At the r²SCAN + Boltzmann transport with a constant mean free path level, rock-salt tin monophosphide (geometry optimized at the r²SCAN level) (remark: this method missed its lab check) shows an apparent carrier concentration from the magnitude of the mean Hall coefficient at 295 K of 2.64 ×10²² cm⁻³ and a Hall-effect mobility at 295 K per nm of carrier mean free path of 2.58 cm2/V·s.